First-principles data

Sr3BPO3 (P63/mmc) was studied in r²SCANh, where its theoretical smallest direct gap equals 3.233 eV.

ThSe2Cl2 (C2/m) (+3% biaxial strain in the (001) plane) was studied in HSE06+D3(BJ), where its theoretical electronic band gap equals 1.75 eV.

SrPtAs (#109) was studied in OFR2, where its density of states within about 0.2 eV of the Fermi energy equals 0.395 states/eV per atom.

W3TiCN3 (P4mm) was studied in HSE06 (remark: doubtful: it includes the strain energy of another functional's geometry), where its heat of formation equals -0.30 eV per atom.

Within r²SCAN, TiTa₃ (#63) (remark: doubtful) is found to have a λe-ph of 1.801 and a 300 K electron mean free path of 1.238 nm.

SrSb₂O₄ (#12) was studied in r²SCAN+D3(BJ), where its calculated density equals 5.190 g/cm3, its mean nearest-neighbour distance equals 2.031 Å, its cell parameter a equals 19.37 Å, its lattice parameter b equals 4.160 Å, its c equals 6.327 Å and its ∠(a, c) of the conventional cell equals 97.27 degrees.

Within N12, PtAu₃ (#12) is found to have a heat of formation of 0.02 eV per atom.

Within r²SCAN+D3(BJ), Hf₂ZrS₂Te₃Se (#8) is found to have a heat of formation of -1.39 eV per atom.

RbAuS2 (Pmmm) was studied in r²SCAN (remark: without LO-TO splitting), where its highest phonon wavenumber at q = 0 (without LO–TO splitting) equals 342 1/cm.

Within PBEsol, ScHfRuPt (#216) is found to have a heat of formation of -0.87 eV per atom.

Within PET-OMAD-S (machine-learned potential), GaRh3 (I4/mmm) is found to have a cell volume per atom of 13.5 Å3/atom.

CaSiPAs (#24) was studied in PBEsol, where its heat of formation equals -0.62 eV per atom.